First-principles data

compound & system & functional & remark & Rh 3d5/2 BE (vs. E_F, one-point calibration to experiment) [eV] & Rh 3d5/2 CLS relative to the substrate component [eV] \\
\hline
clean Rh(111) surface & surface Rh atom (bonded to 9 Rh, and to Cl of the adsorbate; level with the adsorbate-free surface's top heavy atom; one of 6 alike) beside the adsorbed product of the step TiCl3* → TiCl2* + Cl* (earlier: TiCl4 dissociates at its bond to Cl), coverage 1.01 per nm² & PBEsol ΔSCF on r²SCAN+rVV10 geometries & its lab check passed, but had no case like this; the product may have lower forms & 306.90 & -0.32 \\